Computed values

We ran DFT (PBEsol) on Cl substituting for Te in Zr6RuTe2 [P31m] (1 in 6) and found that its substitution energy E_sub is 1.31 eV.
We ran OFR2 on the point defect Si_Ge in MgAg₂GeS₄ [Pmn2₁] (1 of 4 replaced) (remark: doubtful: it includes the strain energy of another functional's geometry) and found that its substitution energy E_sub is -0.93 eV.
We ran PET-OMat-S (machine-learned potential) on the point defect Cl_P (3-fold site) in Y₂Ni₁₂P₇ [P6̄] (1 of 14 replaced) and found that its substitution energy E_sub is 0.99 eV.
When the point defect Ge_P in Zn₂SnSiP₄ [I4̄] (1 of 16 replaced) is calculated with DFT (PBEsol), the substitution energy E_sub is 1.33 eV.
We ran GAM on the point defect Ge_Al in ScTiCu₄GaAl [P4/mmm] (1 of 4 replaced) (remark: doubtful: it includes the strain energy of another functional's geometry) and found that its substitution energy E_sub is 0.25 eV.
When the point defect Zn_Ge (site 1 of 2) in HfCo₄Ge₆ [I4̄2m] (1 of 18 replaced) is calculated with r2SCAN meta-GGA, the substitution energy E_sub is -0.28 eV.
When the point defect Cd_Cu (site 1 of 2) in Cu₃PSe₄ (copper selenophosphate) [Pmn2₁] (1 of 12 replaced) is calculated with r²SCAN+rVV10, the substitution energy E_sub is 0.18 eV.
We ran r2SCAN meta-GGA on C substituting for Si in B20 NiSi [P213] (1 in 16) and found that its substitution energy E_sub is 3.62 eV.
We ran DFT (PBEsol) on the point defect Pt_Pd (site 1 of 3) in Pd₃Ni [C2/m] (1 of 24 replaced) and found that its substitution energy E_sub is -0.18 eV.
We ran HSE06 hybrid DFT on As substituting for N (site 1 of 3) in Ba5CrN5 [C2/m] (1 in 20) and found that its substitution energy E_sub is -0.71 eV.
When the point defect Zn_Al in Rh₅Al [Cmmm] (1 of 6 replaced) is calculated with PET-MAD-S 1.6 (machine-learned potential), the substitution energy E_sub is 1.33 eV.
When Y substituting for Ca in SrCaGe [P4/nmm] (1 in 8) is calculated with r2SCAN meta-GGA, the substitution energy E_sub is 0.19 eV.
When the point defect Pb_Sb in SnSb₃ [R3̄m] (1 of 24 replaced) is calculated with MACE-MPA-0 (machine-learned potential), the substitution energy E_sub is 0.22 eV.
We ran DFT-LDA on the point defect O_N in La₂ZnN₂ [I4/mmm] (1 of 10 replaced) (remark: doubtful: it includes the strain energy of another functional's geometry) and found that its substitution energy E_sub is -2.76 eV.
We ran SevenNet-0 (machine-learned potential) on the point defect Ta_Ni in Ni₃C (nickel carbide) [R3̄c] (1 of 24 replaced) and found that its substitution energy E_sub is -0.90 eV.
When Cd substituting for Al (next to 2 Co, 2 Ni and 4 Pt) in CoPt3Ni2Al6 [C2/m] (1 in 12) is calculated with AM05 (remark: not the ground state; doubtful: it includes the strain energy of another functional's geometry), the substitution energy E_sub is 1.53 eV.
When Fe substituting for Ir in Nb2Ir2GaBi [Fdd2] (1 in 8) is calculated with DFT (PBEsol), the substitution energy E_sub is 1.24 eV.
When the point defect As_P in PdP₃ (palladium triphosphide) [Im3̄] (1 of 24 replaced) is calculated with r²SCAN+D3(BJ)-ATM+SOC (remark: doubtful: it includes the strain energy of another functional's geometry), the substitution energy E_sub is 0.28 eV.
We ran r2SCAN meta-GGA on the point defect Al_Sn in Ag₂InSnTe₄ [I4̄2m] (1 of 4 replaced) and found that its substitution energy E_sub is -1.15 eV.
When S substituting for Se (3-fold site) in a sheet of Bi2Sb2Se3Te3 (1 in 6) is calculated with optB86b-vdW (remark: doubtful: it includes the strain energy of another functional's geometry), the substitution energy E_sub is -0.07 eV.
When Sb substituting for S in Pt4SSe6Te [P1] (1 in 4) is calculated with rVV10, the substitution energy E_sub is 0.29 eV.
When the point defect Cl_O in beta-lead dioxide (1 of 16 replaced) is calculated with SCAN+rVV10 (remark: doubtful: it includes the strain energy of another functional's geometry), the substitution energy E_sub is 0.65 eV.
When the point defect P_Se (3-fold site) in CuBSe₂ [C2/m] (1 of 16 replaced) is calculated with r2SCAN meta-GGA, the substitution energy E_sub is 0.99 eV.
When the point defect Hf_Ti in Ti₃Ni [Pm3̄n] (1 of 24 replaced) is calculated with HSE06 hybrid DFT (remark: doubtful: it includes the strain energy of another functional's geometry), the substitution energy E_sub is 0.34 eV.
We ran DFT (PBEsol) on the point defect Pt_Ag (next to 4 Ag and 8 Au) in Au₂Ag₃ [I4/mmm] (1 of 15 replaced) and found that its substitution energy E_sub is 0.20 eV.
When the point defect Se_Te (site 3 of 5) in MgHg₃ZnTe₅ [Cm] (1 of 15 replaced) is calculated with PET-OMat-S (machine-learned potential), the substitution energy E_sub is -0.03 eV.
We ran MACE-MPA-0 (machine-learned potential) on the point defect Sc_Ta in Ta₂Nb₂Ru [I4/mmm] (1 of 10 replaced) and found that its substitution energy E_sub is 0.12 eV.
We ran SevenNet-0 (machine-learned potential) on Al substituting for Zn in CaMgYZn [F-43m] (1 in 8) and found that its substitution energy E_sub is -0.18 eV.
We ran BEEF-vdW on In substituting for Sn in Mg2SnGeN4 [Pmn21] (1 in 4) (remark: doubtful: it includes the strain energy of another functional's geometry) and found that its substitution energy E_sub is 1.60 eV.
When the point defect S_Se in Zr₅Pb₃Se [P6₃/mcm] (1 of 4 replaced) is calculated with MS1 (remark: doubtful: it includes the strain energy of another functional's geometry), the substitution energy E_sub is -0.74 eV.
We ran r2SCAN meta-GGA on the point defect Pb_Al in Sc₄InAlN₆ [P2/m] (1 of 4 replaced) and found that its substitution energy E_sub is 5.64 eV.
We ran DFT (PBEsol) on Hf substituting for Y in YNi3Zn2 [Cmmm] (1 in 6) and found that its substitution energy E_sub is 0.53 eV.